Compound & Symmetry & Case & Method & Result & expt. \\
\hline
Au$_3$Mg & I4/mmm & keeping the TiAu$_3$ lattice & PBEsol+SOC & density of states within about 0.2 eV of the Fermi level 0.292 states/eV per atom; mean Fermi velocity 11.80 10⁵ m/s & - \\
chalcopyrite ZnSnP2 & I-42d & at 2 GPa & r2SCAN & calculated smallest direct gap 1.400 eV & ZnSnP2 (I-42d) at ambient pressure: band gap = 1.45 eV (298 K) \\